Relaxed structures from a DFT study of a Si vacancy near the interface of Al2O3 on Si(001)

They can include metastable forms and reference structures, such as a clean host or a free molecule. Learned potentials proposed many of the starting structures, and made any amorphous part.

A periodic cell (Al54H4O93Si103, charge -3, net moment 1 μB), relaxed in r2SCAN:
254
Lattice="10.8885 0 0 0 10.8885 0 0.0498 0.3116 31.9149" pbc="T T T"
O 1.401 4.186 0.073
O 3.989 7.05 0.127
Si 5.975 10.399 0.518
Si 8.338 2.546 0.554
Si 0.2 5.253 0.569
Si 5.066 5.884 0.567
Si 10.644 0.433 0.707
Si 7.692 8.726 0.682
Si 2.511 3.136 0.755
Si 3.007 8.212 0.759
Si 6.843 1.304 1.856
Si 9.515 4.12 1.905
Si 1.344 6.917 1.853
Si 6.757 6.934 1.888
Si 9.466 9.675 1.891
Si 1.37 1.503 2.008
Si 4.064 4.295 2.017
Si 4.277 9.643 2.036
Si 5.458 2.778 3.184
Si 8.154 5.54 3.204
Si 10.861 8.262 3.202
Si 2.79 0.107 3.271
Si 8.164 0.082 3.367
Si 10.837 2.806 3.361
Si 2.661 5.605 3.356
Si 5.487 8.222 3.426
Si 6.799 4.157 4.588
Si 9.505 6.905 4.616
Si 1.358 9.619 4.593
Si 9.507 1.444 4.73
Si 4.098 1.484 4.655
Si 1.327 4.193 4.7
Si 4.05 6.901 4.734
Si 6.833 9.6 4.757
Si 5.421 0.097 6.046
Si 10.893 0.063 6.023
Si 2.713 2.811 6.029
Si 8.129 2.823 6.034
Si 5.434 5.491 6.011
Si 10.847 5.559 6.032
Si 2.675 8.274 6.036
Si 8.184 8.22 6.068
Si 1.357 1.43 7.394
Si 6.783 1.451 7.415
Si 4.075 4.151 7.398
Si 9.499 4.181 7.394
Si 1.323 6.908 7.412
Si 6.793 6.852 7.399
Si 4.047 9.614 7.399
Si 9.537 9.6 7.409
Si 10.855 2.793 8.74
Si 2.721 5.536 8.745
Si 5.415 8.227 8.75
Si 5.404 2.786 8.784
Si 8.151 5.514 8.79
Si 10.847 8.246 8.802
Si 2.689 10.945 8.78
Si 8.156 10.958 8.765
Si 4.06 1.389 10.143
Si 9.507 1.434 10.146
Si 6.78 4.147 10.137
Si 1.333 4.173 10.081
Si 6.785 9.583 10.124
Si 4.083 6.868 10.155
Si 9.469 6.909 10.182
Si 1.329 9.58 10.168
Si 2.679 2.789 11.422
Si 8.108 2.769 11.507
Si 5.489 5.529 11.53
Si 10.896 5.554 11.469
Si 2.701 8.217 11.513
Si 5.413 10.891 11.511
Si 10.841 10.943 11.525
Si 8.047 8.219 11.581
Si 4.062 4.123 12.747
Si 1.322 1.473 12.824
Si 9.469 4.225 12.766
Si 6.767 1.365 12.896
Si 1.413 6.803 12.906
Si 4.127 9.464 12.895
Si 9.441 9.593 12.906
Si 6.68 6.921 13.084
Si 10.773 2.868 14.1
Si 2.78 10.958 14.051
Si 5.384 2.784 14.171
Si 2.992 5.551 14.216
Si 10.865 8.224 14.188
Si 8.229 5.522 14.298
Si 8.062 10.907 14.365
Si 5.054 7.976 14.757
Si 1.474 4.108 15.288
Si 1.402 9.648 15.388
Si 6.704 4.168 15.545
Si 4.079 1.373 15.583
Si 9.425 1.586 15.565
Si 9.655 6.887 15.739
Si 6.654 9.524 15.807
Si 5.642 6.155 16.252
Si 2.984 8.186 16.334
Si 0.426 0.571 16.475
Si 2.152 2.239 16.557
Si 0.736 5.814 16.656
O 1.96 6.925 16.786
Si 5.584 0.338 17.141
Si 7.863 2.725 17.05
Si 8.031 8.057 17.091
H 4.589 5.917 17.294
O 6.914 6.742 17.417
O 6.928 1.353 17.558
O 3.725 8.684 17.688
H 0.132 0.329 17.92
O 2.239 2.38 18.233
O 0.655 5.165 18.177
O 8.203 3.391 18.464
O 8.535 8.677 18.504
O 5.193 0.324 18.789
Al 6.44 6.212 19.111
Al 1.202 3.659 19.224
Al 1.682 0.886 19.286
O 1.609 10.057 19.282
Al 7.017 0.89 19.433
Al 3.816 8.279 19.368
O 5.506 7.612 19.528
O 8.794 0.644 19.632
O 2.64 4.698 19.605
O 5.625 4.752 19.618
O 0.415 2.095 19.714
Al 1.242 6.083 19.724
O 8.004 5.712 19.762
O 2.31 7.51 19.913
Al 8.673 9.681 19.984
Al 7.527 3.882 20.115
O 10.762 7.242 20.112
O 6.588 2.307 20.335
Al 0.931 8.814 20.331
O 6.922 10.174 20.389
O 2.977 1.049 20.511
Al 4.115 4.527 20.489
O 0.375 4.696 20.528
Al 4.489 11.009 20.466
Al 9.857 1.673 20.615
Al 9.139 6.729 20.651
O 4.344 9.309 20.734
O 10.248 9.69 20.792
Al 6.121 8.535 21.029
O 9.069 3.212 21.113
O 8.155 8.189 21.134
O 4.241 3.12 21.558
O 6.161 6.777 21.834
O 3.514 5.558 21.944
O 5.218 0.757 21.977
Al 2.962 1.946 22.028
O 6.931 4.121 22.012
O 10.607 0.994 22.079
Al 5.895 2.524 22.058
Al 10.445 4.541 22.057
O 1.441 9.23 22.101
O 9.11 5.768 22.17
O 1.646 3.148 22.324
Al 10.715 10.075 22.512
Al 4.719 6.535 22.738
O 6.29 9.18 22.797
O 7.403 1.725 22.901
Al 8.367 3.19 22.906
Al 2.249 4.709 22.879
Al 8.255 8.502 22.93
Al 6.718 10.966 22.92
O 0.782 5.667 22.98
Al 7.234 5.671 23.017
O 10.049 8.345 23.181
O 2.23 0.954 23.289
O 4.019 7.999 23.311
O 8.427 10.281 23.291
Al 0.543 1.979 23.39
O 10.137 3.287 23.358
Al 2.466 8.793 23.418
Al 0.063 7.017 23.918
O 5.287 2.755 23.956
O 5.524 5.61 23.982
O 7.738 7.177 23.985
O 7.989 4.403 24.247
Al 5.029 9.215 24.283
O 10.896 10.743 24.277
O 3.013 4.201 24.382
O 5.763 10.869 24.524
O 1.503 7.854 24.577
Al 4.772 4.249 24.677
O 3.199 9.799 24.736
Al 9.247 10.497 24.861
Al 2.063 0.463 25.033
Al 5.045 1.447 25.078
O 1.033 2.139 25.211
O 10.296 6.167 25.323
Al 8.893 5.095 25.549
O 3.41 1.603 25.671
Al 7.439 7.704 25.655
O 5.748 8.318 25.66
O 8.598 9.073 25.721
Al 2.335 3.198 25.802
O 8.613 0.641 26.183
Al 2.026 8.478 26.193
O 7.756 6.116 26.447
O 4.502 4.361 26.463
O 1.869 4.933 26.528
O 1.451 10.252 26.474
O 5.87 2.028 26.552
O 9.884 4.241 26.784
O 3.493 7.459 26.761
Al 0.301 5.758 26.891
Al 3.407 5.721 27.049
Al 7.368 1.389 27.142
O 0.816 7.539 27.169
Al 5.209 8.127 27.42
Al 8.251 9.773 27.376
O 2.749 2.911 27.725
Al 4.732 2.885 27.669
O 7.28 8.304 27.692
Al 0.436 10.862 27.795
Al 9.691 2.989 27.971
O 9.95 9.736 27.983
O 7.974 2.67 28.145
Al 7.638 6.599 28.175
O 7.065 10.914 28.2
O 10.634 1.532 28.331
O 5.676 6.559 28.271
O 4.707 9.447 28.373
O 9.457 6.897 28.539
Al 10.665 8.139 28.481
O 0.532 5.242 28.662
O 4.443 1.375 28.776
O 3.333 5.294 28.831
O 5.619 3.797 28.938
Al 1.92 4.207 28.863
Al 2.712 1.565 28.955
O 1.826 10.955 28.973
Al 5.467 10.773 29.129
O 7.969 5.237 29.298
Al 5.015 5.413 29.425
Al 7.302 3.641 29.522
Al 9.831 5.413 29.622
O 9.911 3.53 29.656
O 1.643 2.714 29.88
O 0.596 8.601 29.871
Al 10.845 2.092 30.205
Al 1.409 9.957 30.421
O 5.693 10.9 30.85
O 0.396 0.441 31.045
O 7.528 3.138 31.136
O 5.501 5.542 31.052
O 10.303 5.992 31.179
H 8.14 8.635 31.208
O 2.621 9.576 31.528
H 3.36 2.812 31.581
O 9.77 1.99 31.831

A periodic cell (Al54H4O93Si103, charge -3, net moment 1 μB), relaxed in r2SCAN:
254
Lattice="10.8885 0 0 0 10.8885 0 0.0498 0.3116 31.9149" pbc="T T T"
O 1.428 4.244 0.072
O 4.034 7.119 0.133
Si 5.998 10.447 0.516
Si 8.362 2.604 0.571
Si 0.225 5.311 0.558
Si 5.1 5.937 0.557
Si 10.696 0.471 0.709
Si 2.548 3.202 0.741
Si 7.73 8.782 0.678
Si 3.039 8.275 0.755
Si 1.375 6.983 1.84
Si 6.86 1.357 1.866
Si 9.552 4.189 1.915
Si 6.799 6.989 1.881
Si 9.495 9.723 1.913
Si 1.421 1.57 2.01
Si 4.1 4.36 2.013
Si 4.31 9.706 2.041
Si 5.509 2.859 3.196
Si 8.202 5.616 3.222
Si 0.035 8.339 3.218
Si 2.838 0.182 3.294
Si 8.201 0.159 3.386
Si 10.889 2.886 3.377
Si 2.706 5.686 3.35
Si 5.544 8.293 3.423
Si 6.845 4.237 4.599
Si 9.567 6.986 4.627
Si 1.417 9.693 4.612
Si 9.558 1.518 4.732
Si 4.149 1.573 4.666
Si 1.384 4.286 4.701
Si 4.101 6.984 4.726
Si 6.891 9.662 4.769
Si 0.066 0.147 6.027
Si 5.476 0.168 6.049
Si 2.772 2.933 6.047
Si 8.186 2.909 6.033
Si 5.483 5.583 6.013
Si 0.04 5.655 6.057
Si 8.27 8.312 6.096
Si 2.748 8.356 6.053
Si 1.415 1.525 7.382
Si 6.839 1.533 7.404
Si 4.113 4.304 7.44
Si 9.559 4.266 7.392
Si 6.844 6.943 7.393
Si 4.102 9.701 7.43
Si 1.416 7.006 7.459
Si 9.658 9.672 7.455
Si 8.226 0.152 8.743
Si 0.034 2.889 8.743
Si 5.462 2.895 8.75
Si 2.7 0.142 8.784
Si 8.216 5.609 8.773
Si 5.465 8.285 8.766
Si 2.827 5.723 8.87
Si 0.164 8.4 8.889
Si 4.115 1.492 10.07
Si 9.556 1.51 10.131
Si 6.847 4.221 10.112
Si 1.395 4.275 10.092
Si 9.599 6.992 10.107
Si 6.838 9.675 10.079
Si 4.118 7.159 10.365
Si 1.598 9.645 10.376
Si 2.711 2.825 11.404
Si 5.325 10.879 11.424
Si 10.903 0.118 11.482
Si 8.118 2.796 11.488
Si 0.06 5.647 11.471
Si 5.525 5.606 11.461
Si 8.186 8.301 11.463
Si 3.662 9.212 12.114
Si 4.124 4.165 12.697
Si 9.519 4.255 12.715
Si 1.485 7.088 12.677
Si 6.721 1.346 12.807
Si 1.37 1.478 12.835
Si 6.874 6.941 12.888
Si 9.508 9.646 12.877
Si 2.732 5.524 13.947
Si 5.361 8.456 13.876
Si 2.809 10.763 13.854
Si 5.366 2.756 14.122
Si 10.813 2.908 14.076
Si 8.241 5.524 14.233
Si 10.851 8.178 14.155
Si 8.091 10.966 14.287
Si 4.085 6.997 15.155
Si 1.379 9.62 15.339
Si 1.453 4.14 15.353
Si 4.036 1.28 15.454
Si 9.451 1.61 15.524
Si 6.764 4.098 15.462
Si 9.564 6.871 15.716
Si 6.663 9.549 15.656
Si 0.427 0.551 16.41
Si 2.155 2.187 16.523
Si 5.572 5.825 16.461
Si 2.632 8.1 16.599
Si 0.52 5.738 16.754
Si 7.878 2.684 17.013
Si 7.916 8.034 17.026
Si 5.557 0.323 17.053
O 1.567 6.955 17.21
O 6.769 6.727 17.393
O 6.911 1.321 17.495
H 4.804 5.352 17.651
O 3.57 8.665 17.788
H 0.135 0.285 17.853
O 2.247 2.287 18.21
O 0.45 4.97 18.221
O 8.14 3.349 18.445
O 8.373 8.669 18.456
O 5.193 0.27 18.727
Al 6.364 6.169 19.132
Al 1.192 3.583 19.212
Al 1.653 0.814 19.262
O 1.521 9.991 19.287
Al 6.982 0.862 19.378
Al 3.738 8.236 19.447
O 2.634 4.673 19.49
O 5.426 7.562 19.549
O 8.754 0.597 19.593
O 0.389 2.037 19.679
O 5.611 4.694 19.705
O 7.952 5.679 19.725
Al 1.199 6.026 19.677
O 2.254 7.449 20.012
Al 8.602 9.641 19.954
Al 7.471 3.843 20.1
O 10.696 7.169 20.056
O 6.548 2.253 20.32
Al 0.859 8.746 20.337
O 6.865 10.166 20.416
Al 4.494 10.976 20.426
O 2.955 0.978 20.485
Al 4.052 4.47 20.48
Al 9.822 1.635 20.573
O 0.469 4.632 20.604
Al 9.079 6.684 20.625
O 4.31 9.289 20.759
O 10.168 9.61 20.78
Al 6.073 8.493 21.036
O 9.04 3.178 21.084
O 8.089 8.142 21.11
O 4.192 3.063 21.541
O 6.116 6.732 21.833
O 3.459 5.492 21.934
O 5.156 0.731 21.975
O 10.582 0.94 22.02
Al 2.954 1.842 22.029
Al 5.856 2.489 22.043
O 6.906 4.073 22.015
Al 10.41 4.497 22.058
O 9.073 5.724 22.14
O 1.376 9.193 22.098
O 1.642 3.038 22.372
Al 10.65 10.038 22.488
Al 4.663 6.487 22.721
O 6.248 9.133 22.796
O 7.364 1.681 22.885
Al 8.333 3.144 22.893
Al 2.196 4.633 22.872
Al 8.219 8.458 22.91
Al 6.674 10.923 22.879
O 0.734 5.6 23.023
Al 7.193 5.63 23.012
O 10.007 8.305 23.175
O 2.222 0.835 23.291
O 10.101 3.212 23.34
O 3.976 7.964 23.295
O 8.382 10.239 23.258
Al 0.497 1.875 23.39
Al 2.429 8.78 23.401
O 5.264 2.734 23.945
Al 0.038 6.989 23.916
O 5.487 5.582 23.972
O 7.709 7.138 23.975
O 7.973 4.374 24.242
O 10.813 10.775 24.235
Al 5.003 9.171 24.277
O 2.983 4.184 24.393
O 5.733 10.834 24.506
O 1.47 7.838 24.565
Al 4.743 4.222 24.67
O 3.18 9.731 24.777
Al 9.184 10.49 24.832
Al 2.092 0.444 25.048
Al 5.055 1.425 25.07
O 1.038 2.09 25.21
O 10.268 6.162 25.334
Al 8.872 5.076 25.545
Al 7.422 7.683 25.641
O 3.421 1.58 25.668
O 5.733 8.292 25.658
O 8.571 9.06 25.705
Al 2.32 3.171 25.794
O 8.581 0.624 26.178
Al 2.03 8.479 26.163
O 7.74 6.102 26.446
O 5.871 2.023 26.546
O 4.5 4.352 26.46
O 1.424 10.253 26.454
O 1.854 4.911 26.557
O 9.867 4.229 26.785
O 3.485 7.45 26.758
Al 0.285 5.765 26.89
Al 3.405 5.714 27.037
Al 7.361 1.385 27.153
O 0.816 7.543 27.161
Al 5.2 8.121 27.419
Al 8.238 9.768 27.36
O 2.748 2.895 27.707
Al 4.734 2.883 27.663
O 7.269 8.301 27.69
Al 0.416 10.874 27.772
Al 9.676 2.996 27.984
O 9.939 9.739 27.97
O 7.963 2.662 28.166
Al 7.631 6.601 28.169
O 7.058 10.907 28.203
O 10.622 1.539 28.337
O 5.67 6.554 28.266
O 4.702 9.439 28.384
O 9.452 6.907 28.534
Al 10.664 8.147 28.47
O 0.514 5.245 28.66
O 4.442 1.372 28.773
Al 1.911 4.211 28.812
O 3.328 5.289 28.821
Al 2.711 1.567 28.945
O 5.612 3.795 28.947
O 1.812 10.965 28.953
Al 5.466 10.771 29.13
O 7.971 5.24 29.294
Al 5.005 5.416 29.42
Al 7.296 3.65 29.532
Al 9.827 5.428 29.623
O 9.906 3.535 29.672
O 1.648 2.73 29.866
O 0.591 8.615 29.865
Al 10.858 2.109 30.199
Al 1.413 9.97 30.402
O 5.715 10.931 30.847
O 0.407 0.464 31.048
O 5.507 5.581 31.042
O 7.547 3.179 31.155
O 10.309 6.024 31.172
H 8.193 8.716 31.203
O 2.628 9.63 31.523
H 3.391 2.88 31.561
O 9.793 2.019 31.889

A periodic cell (Al54H4O93Si103, charge -3, net moment 1 μB), relaxed in r2SCAN:
254
Lattice="10.8885 0 0 0 10.8885 0 0.0498 0.3116 31.9149" pbc="T T T"
O 1.419 4.207 0.038
O 4.01 7.054 0.115
Si 5.979 10.402 0.524
Si 8.348 2.546 0.566
Si 0.212 5.265 0.558
Si 5.086 5.89 0.565
Si 10.663 0.423 0.715
Si 2.525 3.158 0.742
Si 3.021 8.217 0.739
Si 7.705 8.738 0.677
Si 1.356 6.933 1.842
Si 6.845 1.312 1.86
Si 9.534 4.129 1.904
Si 6.777 6.943 1.884
Si 9.474 9.681 1.9
Si 1.388 1.521 1.998
Si 4.079 4.309 2.014
Si 4.277 9.645 2.035
Si 5.475 2.797 3.191
Si 8.172 5.551 3.21
Si 10.883 8.281 3.206
Si 2.8 0.124 3.273
Si 8.171 0.097 3.375
Si 10.857 2.821 3.365
Si 2.68 5.628 3.351
Si 5.504 8.23 3.425
Si 6.816 4.172 4.6
Si 9.523 6.927 4.614
Si 1.365 9.646 4.605
Si 4.114 1.501 4.654
Si 9.516 1.461 4.732
Si 1.352 4.216 4.692
Si 4.073 6.911 4.741
Si 6.84 9.618 4.76
Si 10.885 0.084 6.043
Si 2.731 2.837 6.027
Si 8.141 2.836 6.05
Si 5.447 5.491 6.034
Si 10.878 5.586 6.021
Si 2.72 8.319 6.028
Si 5.444 0.125 6.054
Si 8.199 8.247 6.067
Si 1.37 1.46 7.384
Si 4.099 4.132 7.437
Si 9.525 4.208 7.378
Si 1.37 6.946 7.378
Si 6.801 6.888 7.394
Si 9.508 9.642 7.441
Si 4.074 9.66 7.42
Si 6.796 1.469 7.452
Si 10.873 2.824 8.733
Si 2.756 5.579 8.727
Si 2.72 0.129 8.784
Si 8.172 5.544 8.757
Si 0.03 8.309 8.75
Si 5.461 8.28 8.764
Si 5.399 2.74 8.868
Si 8.093 10.96 8.853
Si 1.369 4.22 10.048
Si 9.515 1.469 10.139
Si 6.812 4.175 10.117
Si 9.557 6.945 10.069
Si 4.075 6.955 10.131
Si 1.397 9.623 10.145
Si 4.091 1.295 10.3
Si 6.657 9.642 10.299
Si 2.735 2.862 11.386
Si 0.039 5.606 11.402
Si 8.224 8.306 11.437
Si 0.045 0.146 11.493
Si 8.091 2.77 11.507
Si 5.542 5.63 11.457
Si 2.924 8.479 11.529
Si 4.99 10.527 12.08
Si 4.179 4.184 12.699
Si 9.498 4.267 12.707
Si 1.447 7.004 12.696
Si 1.425 1.555 12.824
Si 6.702 1.337 12.857
Si 6.929 6.994 12.873
Si 9.53 9.693 12.854
Si 3.135 0.186 13.778
Si 5.609 8.705 13.841
Si 2.883 5.616 13.962
Si 10.865 2.987 14.056
Si 0.069 8.32 14.12
Si 5.513 2.894 14.17
Si 8.306 5.605 14.238
Si 8.192 0.191 14.295
Si 4.27 7.178 15.06
Si 1.644 9.754 15.141
Si 1.511 4.255 15.309
Si 4.157 1.507 15.519
Si 9.569 1.678 15.537
Si 6.854 4.247 15.551
Si 9.662 7 15.663
Si 6.822 9.687 15.686
Si 0.627 0.639 16.27
Si 2.244 2.346 16.502
Si 5.708 6.036 16.538
Si 2.767 8.215 16.494
Si 0.603 5.874 16.696
Si 5.637 0.442 17.035
Si 7.998 2.756 17.032
Si 8.011 8.13 17.017
O 1.676 7.084 17.064
O 6.881 6.937 17.331
O 6.998 1.414 17.511
H 4.775 5.594 17.61
H 0.405 0.274 17.718
O 3.621 8.781 17.749
O 2.195 2.417 18.189
O 0.512 5.128 18.176
O 8.539 8.755 18.423
O 8.325 3.35 18.489
O 5.237 0.392 18.714
Al 1.622 0.879 19.183
Al 1.094 3.651 19.177
O 1.53 10.051 19.311
Al 7.033 0.912 19.363
Al 3.728 8.316 19.396
O 8.796 0.624 19.596
O 0.359 2.076 19.646
O 2.526 4.687 19.597
O 5.43 7.652 19.594
Al 1.183 6.066 19.713
O 5.461 4.713 19.777
O 7.947 5.634 19.847
Al 8.661 9.662 19.927
Al 6.284 6.192 19.955
O 2.268 7.495 19.977
Al 7.636 3.796 20.114
O 10.718 7.226 20.103
O 6.597 2.305 20.311
Al 0.877 8.795 20.344
Al 4.45 0.241 20.363
O 2.907 1.095 20.442
O 6.927 10.202 20.351
Al 3.947 4.444 20.536
O 0.288 4.689 20.533
Al 9.855 1.625 20.593
Al 9.138 6.658 20.678
O 4.282 9.436 20.672
O 10.184 9.641 20.809
Al 6.015 8.749 20.946
O 8.095 8.123 21.084
O 9.087 3.153 21.156
O 4.155 3.06 21.613
O 6.132 6.605 21.75
O 5.214 0.751 21.91
O 10.618 0.953 22.032
Al 2.833 1.91 22.01
Al 5.865 2.509 22.043
O 6.943 4.062 22.042
O 3.435 5.509 21.978
Al 10.442 4.447 22.096
O 1.392 9.215 22.113
O 9.101 5.713 22.217
O 1.541 3.118 22.351
Al 10.665 10.053 22.504
Al 4.681 6.476 22.718
O 6.207 9.143 22.725
O 7.377 1.674 22.896
Al 8.342 3.124 22.948
Al 2.196 4.651 22.934
Al 8.225 8.45 22.873
Al 6.67 10.937 22.872
O 0.739 5.611 23.025
Al 7.239 5.586 23.062
O 10.01 8.312 23.183
O 2.195 0.907 23.306
O 3.994 7.961 23.253
O 8.349 10.219 23.251
O 10.088 3.197 23.428
Al 2.44 8.761 23.401
Al 0.456 1.848 23.471
Al 10.916 6.986 23.926
O 7.661 7.157 23.943
O 5.309 2.741 23.964
O 5.5 5.583 23.97
O 10.767 10.817 24.237
O 7.964 4.356 24.289
Al 4.993 9.184 24.258
O 3.004 4.134 24.397
O 5.738 10.836 24.482
O 1.477 7.834 24.567
Al 4.76 4.218 24.687
O 3.206 9.761 24.711
Al 9.146 10.484 24.828
Al 2.142 0.454 25.064
Al 5.082 1.431 25.079
O 1.053 2.076 25.265
O 10.263 6.153 25.34
Al 8.882 5.058 25.578
Al 7.407 7.678 25.632
O 5.718 8.293 25.635
O 3.45 1.58 25.689
O 8.56 9.046 25.693
Al 2.328 3.177 25.837
O 8.55 0.606 26.176
Al 2.009 8.444 26.188
O 7.729 6.095 26.432
O 1.444 10.228 26.433
O 4.491 4.342 26.47
O 1.858 4.928 26.507
O 5.877 2.015 26.562
O 9.88 4.216 26.799
O 3.478 7.437 26.754
Al 0.293 5.739 26.901
Al 3.389 5.7 27.06
Al 7.358 1.372 27.18
O 0.805 7.521 27.166
Al 5.195 8.109 27.41
Al 8.229 9.755 27.355
O 2.734 2.903 27.737
Al 4.724 2.864 27.677
O 7.257 8.284 27.668
Al 0.424 10.85 27.763
O 9.938 9.718 27.94
Al 9.687 2.973 27.993
O 7.97 2.654 28.167
Al 7.623 6.582 28.164
O 7.056 10.887 28.218
O 10.617 1.508 28.33
O 5.659 6.54 28.26
O 4.695 9.434 28.356
O 9.447 6.875 28.514
Al 10.645 8.129 28.468
O 0.534 5.227 28.666
O 4.431 1.354 28.772
O 3.321 5.279 28.842
O 5.607 3.782 28.944
Al 1.911 4.191 28.922
O 1.812 10.932 28.942
Al 2.7 1.542 28.957
Al 5.453 10.749 29.139
O 7.965 5.222 29.287
Al 5.006 5.403 29.431
Al 7.288 3.634 29.538
Al 9.825 5.403 29.625
O 9.92 3.52 29.667
O 1.636 2.681 29.894
O 0.569 8.596 29.857
Al 10.834 2.068 30.221
Al 1.399 9.942 30.406
O 5.682 10.89 30.854
O 0.398 0.425 31.041
O 5.519 5.543 31.047
O 7.54 3.138 31.144
O 10.304 5.999 31.169
H 8.153 8.655 31.199
O 2.638 9.561 31.484
H 3.38 2.845 31.563
O 9.776 1.977 31.84
